DFT results

## GaAlAsSb (space group R3m), (11-20) surface, 8.4 Å film
DFT-LDA results
electron affinity: 4.15 eV

## Ba₂WInO₆ (space group Fm3̄m, #225), Ca-for-Ba substitution, on 1 of 8 sublattice sites
BLYP results
remark: doubtful: the average over energy may be far from the value at the Fermi level itself, and can even change the other way
density of states within about 0.4 eV of the Fermi level: 0.574 states/eV per atom